{"compound": "Ni2SiO4 (dinickel orthosilicate)", "space_group": "Fd-3m, No. 227", "system": "B_Ni center, substituted fraction x = 1/8", "method": "HSE06", "remark": "doubtful: it includes the strain energy of another functional's geometry", "substitution energy [eV]": 2.18}
{"compound": "Ba3C3N3Rh", "space_group": "P63/m, No. 176", "method": "optPBE-vdW", "remark": "doubtful: it includes the strain energy of another functional's geometry", "ΔHf [eV/atom]": -0.74}
{"compound": "(11-20) AcCsS2 surface", "space_group": "R-3m, No. 166", "system": "11.1 Å thick film", "method": "r2SCAN", "calculated lowest direct band-gap energy E_dir [eV]": 2.615}
{"compound": "Ta3Nb4CN6", "space_group": "I4mm", "method": "HSE12", "DOS near EF (about ±0.4 eV) [states/eV per atom]": 0.319}
{"compound": "Ta2W4Mo", "space_group": "R-3m", "system": "Nb substituting for W (next to 3 Mo, 4 Ta and 7 W), 1 in 16", "method": "PET-OMat-S (machine-learned potential)", "substitution energy [eV]": 0.16}
{"compound": "WRuCu2", "space_group": "P4/mmm", "method": "HSE06", "calculated band-gap energy [eV]": 0.00}
{"compound": "FeRuTe4", "space_group": "P2/m, No. 10", "system": "S_Te center (3-fold site), substituted fraction x = 1/16", "method": "HSE06", "substitution energy [eV]": 0.30}
{"compound": "(10-10) MoNi3 surface", "space_group": "P63/mmc, No. 194", "system": "4.3 Å thick film", "method": "r2SCAN", "⟨dNN⟩ [angstrom]": 2.408, "slab thickness d between the centres of the outermost atoms [angstrom]": 2.389, "smallest interatomic separation [angstrom]": 2.404}
{"compound": "X1-gadolinium orthosilicate", "system": "P_Si center, substituted fraction x = 1/4", "method": "PBEsol", "lattice parameter along the a axis [angstrom]": 9.122, "b lattice parameter [angstrom]": 7.022, "unit-cell parameter c [angstrom]": 6.758, "mean distance between the dopant and its 4 nearest neighbours [angstrom]": 1.546, "relative change in volume per atom [%]": 0.987}
{"compound": "(001) Se8SiTa4 surface", "space_group": "F-43m, No. 216", "system": "15.5 Å thick film", "method": "LDA", "WF [eV]": 4.42}
{"compound": "Hf3Pd4Ge2Si2", "space_group": "C2/m", "system": "neutral Si-on-Pd antisite, 33-atom cell", "method": "r2SCAN", "DOS near EF (about ±0.4 eV) [states/eV per atom]": 0.360}
{"compound": "ordered CsK0.5Rb0.5Te3", "space_group": "Cm, No. 8", "method": "r2SCAN", "average electron effective mass [mₑ]": 0.48}